{"compound": "C₆H₄Br₂O₂Se", "space_group": "Pc, monoclinic", "method": "PBEsol+D3", "remark": "doubtful: it includes the strain energy of another functional's geometry", "E_form [eV/atom]": -0.13}
{"compound": "intermetallic Sc₅RhNi₄", "space_group": "P4/mmm, tetragonal", "method": "DFT-PBEsol", "E_form [eV/atom]": -0.60}
{"compound": "intermetallic Au₃Ag₄", "space_group": "Immm, orthorhombic", "method": "PET-OMat-S (machine-learned potential)", "E_form [eV/atom]": -0.07}
{"compound": "CuInSTe", "space_group": "R3m, rhombohedral", "method": "PET-OMat-S (machine-learned potential)", "E_form [eV/atom]": -0.31}
{"compound": "kesterite Cu2ZnSnSe4", "space_group": "I-4", "method": "BLYP+D3", "E_form [eV/atom]": -0.41, "experimental value": "formation enthalpy = -0.50773 eV/atom (298 K, calorimetry from elements)"}
{"compound": "Ba₂TaNbO₆ (barium tantalum niobium oxide)", "space_group": "P4/mmm, tetragonal", "method": "TPSS", "remark": "doubtful: it includes the strain energy of another functional's geometry", "E_form [eV/atom]": -2.90}
{"compound": "RbKC₂ (rubidium potassium carbide)", "space_group": "Cc, monoclinic", "method": "DFT-PBEsol", "E_form [eV/atom]": 0.36}
{"compound": "Zr₆AlGaP (zirconium aluminum gallium phosphide)", "space_group": "P6̄, hexagonal", "method": "MS0", "remark": "doubtful: it includes the strain energy of another functional's geometry", "E_form [eV/atom]": -0.70}
{"compound": "ZrMo2O8", "space_group": "P-3m1", "method": "DFT (r2SCAN)", "remark": "doubtful: it includes the strain energy of another functional's geometry", "E_form [eV/atom]": -2.58}
{"compound": "Rb2SnH5F", "space_group": "I4mm", "method": "DFT-PBEsol", "E_form [eV/atom]": -0.52}
{"compound": "intermetallic Ni₅Sn", "space_group": "C2/m, monoclinic", "method": "OFR2", "remark": "doubtful: it includes the strain energy of another functional's geometry", "E_form [eV/atom]": -0.07}
{"compound": "NbW₄Si₃C₈", "space_group": "P3m1, trigonal", "method": "DFT (LDA)", "remark": "doubtful: it includes the strain energy of another functional's geometry", "E_form [eV/atom]": 0.33}